Calculated properties

r²SCAN run on IrCsAs2Se6 (space group C2/m, no. 12) finished: splitting between the top two valence bands at the VBM = 0.41 eV
a calculation of effective masses (r2SCAN on HSE06's structure, without spin-orbit coupling) run on BIBO (BiB3O6) finished: splitting between the top two valence bands at the VBM = 0.67 eV